With DFT (PBEsol), we obtain for the (11-20) surface of Sc3C in R-3m (9.8 Å film) a DOS near EF (about ±0.2 eV) of 1.175 states/eV per atom.
Calculations on WTaN in P31m with r2SCAN meta-GGA yield a cell parameter a of 5.202 Å, a c of 4.910 Å, a density ρ of 16.40 g/cm³, an average distance from each atom to its closest neighbor of 2.087 Å and a shortest interatomic distance d_min of 2.041 Å.